formula	space group	case	functional	remark	result
non-crystalline InGaZnO$_{4}$	-	O atom (bonded to 2 In and 2 Ga; 3.59 Å from the defect) at interstitial H (charge -1; as a hydroxyl; nearest metals Ga at 2.5 Å, In at 2.6 Å, Zn at 2.8 Å, Zn at 2.9 Å and In at 3.1 Å)	LAK on r2SCAN geometries	such values missed their lab check; a learned potential made the glass; it may ionize in a larger cell; metals trap two of the electrons, and in HSE06 such forms are almost never as stable as charge +1	¹⁷O quadrupole coupling C_Q (eQV_zz/h) 2.47 MHz
gas-phase reaction [PbF2]2 → 2 PbF2	-	-	CCSD(T)//PBE0-D3(BJ)	not checked against measurements	Δ$_{diss}$H(298 K) 175.3 kJ mol⁻¹
orthorhombic Sb$_{2}$Se$_{3}$	-	In$_{\mathrm{Sb}}$, Wyckoff position 4c, 5-fold coordinated by Se, mean distance 2.84 Å, elemental reservoirs	rev-vdW-DF2 with HSE06 band edges	not checked against measurements	ΔH$_{f}$ (E$_{F}$ = E$_{VBM}$ + E$_{g}$/2) -0.21 eV; most stable charge state with the Fermi level at midgap 0.00 e
gaseous CHFBr2	-	name: dibromofluoromethane	ωB97M-V without VV10//ωB97X-D3(BJ)	-	permanent dipole moment 1.14 D; mean static electronic polarisability 8.71 Å^3
cyclopentadienyl (Cp) adlayer on Al/Ni-terminated NiAl(110)	-	surface cell area 0.94 nm²	rev-vdW-DF2	not checked against measurements	average formation energy per adsorbate with respect to CH$_{4}$ and H$_{2}$ gases, 1.1 adsorbates/nm² 5.38 eV; average formation energy per adsorbate with respect to CH$_{4}$ and H$_{2}$ gases, 2.1 adsorbates/nm² 5.44 eV; average formation energy per adsorbate with respect to CH$_{4}$ and H$_{2}$ gases, 3.2 adsorbates/nm² 5.63 eV; average formation energy per adsorbate with respect to CH$_{4}$ and H$_{2}$ gases, 4.3 adsorbates/nm² 5.75 eV; average formation energy per adsorbate with respect to CH$_{4}$ and H$_{2}$ gases, 5.3 adsorbates/nm² 6.36 eV
AlCl3 on the bare p(2×2)-reconstructed Ge(100) surface with buckled dimers	-	non-dissociative adsorption, θ = 0.78 nm⁻²	RPA+rSE@PBEsol//r2SCAN+rVV10	not checked against measurements; counts from the monomer, though the vapour can be largely dimers	E$_{ad}$ (negative values indicate attraction to the surface) -1.73 eV
monoclinic HfO2	P21/c	interstitial Cu, net spin 0 μB at charge +1 and 1 μB at charge 0	r²SCAN	one charge is never the lowest (negative U); such values missed their lab check	lattice relaxation energy in charge state +1, starting from the relaxed structure of charge state 0 1.17 eV; dimensionless Huang–Rhys coupling constant S for the defect relaxing in charge state +1 from its charge 0 geometry 31; energy of the effective phonon mode at charge +1, 1D configuration coordinate for the +1/0 transition 32 meV; energy of the effective phonon mode at charge 0, 1D configuration coordinate for the +1/0 transition 28 meV
AlH(acac) adsorbed on Al/Rh-terminated RhAl(110)	-	acac: acetylacetonate	RPBE//rev-vdW-DF2	the same calculation in rev-vdW-DF2 missed its lab check	energy of formation from Al(s), CH$_{4}$(g), H$_{2}$O(g) and H$_{2}$(g) 3.21 eV
amorphous In-Ga-Zn oxide (In:Ga:Zn = 4:1:1)	-	O atom (bonded to 3 In and 1 Zn at 2.01 to 2.33 Å), defect-free, quenched sample 3	LAK on r2SCAN geometries	such values missed their lab check; a learned potential made the glass	¹⁷O quadrupole coupling C_Q (eQV_zz/h) 2.06 MHz
SiH$_{2}$F$_{2}$/Mo(321) adsorption system	-	-	detailed balance with unit sticking on optB88-vdW//rev-vdW-DF2	the same calculation in rev-vdW-DF2 missed its lab check on binding energies; some starts fell apart, so it may be short-lived	log10(k$_{des}$/s⁻¹) at 200 °C -4.0; log10(k$_{des}$/s⁻¹) at 300 °C -0.4; log10(k$_{des}$/s⁻¹) at 400 °C 2.0
one Sn atom filling a single Al vacancy 4.4 Å beneath the Al/Ir-terminated (110) facet of IrAl	-	-	r2SCAN+rVV10 on rescaled rev-vdW-DF2 geometries	the same calculation in rev-vdW-DF2 missed its lab check on pure metals	energy to substitute tin for aluminum, with solid α-tin and solid aluminum as reservoirs 3.04 eV
W in place of one Si atom 0.5 Å below the Si-terminated tetragonal MoSi2(112) surface	-	-	r2SCAN+rVV10 on rescaled rev-vdW-DF2 geometries	the same calculation in rev-vdW-DF2 missed its lab check on pure metals; metastable, as a structure with a displaced host atom lies lower	energy to replace one silicon atom with tungsten using the elemental solids as reservoirs 2.57 eV; segregation energy relative to the equivalent site 4.4 Å below the surface (negative if this site is favored) -0.16 eV
CuNbTe$_{2}$	P2$_{1}$/m	after r2SCAN structural relaxation, unit cell with b < a < c	r2SCAN + SOC + Boltzmann transport with a constant mean free path	the same calculation in r2SCAN missed its lab check; so anisotropic that a polycrystal's value can lie far from the mean	direction-averaged ordinary low-field Hall coefficient R$_{H}$ at 295 K (negative for electrons) 0.060 ×10⁻¹⁰ m³/C
alpha-Al$_{2}$O$_{3}$	-	H$_{\mathrm{i}}$-Ge$_{\mathrm{Al}}$, ground-state configuration in each charge state	DD-r2SCAN	not checked against measurements	lowest diagonal component of the elastic dipole tensor in its principal axes, for charge state -2 and a Fermi level at the valence band edge (positive if it swells the crystal) 16.8 eV; intermediate principal component of the defect elastic dipole in charge state -2, Fermi energy at the valence-band maximum, positive for a defect that expands the host 40.1 eV; P$_{max}$(q = -2, E$_{F}$ = E$_{VBM}$), largest eigenvalue of the elastic dipole tensor (positive = expansion) 40.1 eV
amorphous phase of In-Ga-Zn-O with 10:1:1 cation stoichiometry	-	O atom (bonded to 4 In at 2.11 to 2.35 Å) (the higher in coupling of 2 such), pristine structure from quench run 4	LAK on r2SCAN geometries	such values missed their lab check; a learned potential made the glass	¹⁷O quadrupole coupling C_Q (eQV_zz/h) 3.12 MHz
reaction 20/3 Al3Sc(s) + Sc(acac)3(g) → 5 Al4C3(s) + 2 Sc2O3(s) + 11/3 ScH2(s) + 41/6 H2(g)	-	acac: acetylacetonate	RPBE//rev-vdW-DF2	this method missed its lab check, putting depositions too far uphill	reaction energy (electronic) -10.64 eV; Gibbs reaction energy at 200 °C, all gases at 1 bar each -14.64 eV; Gibbs reaction energy at 300 °C, all gases at 1 bar each -14.93 eV; Gibbs reaction energy at 400 °C, all gases at 1 bar each -15.25 eV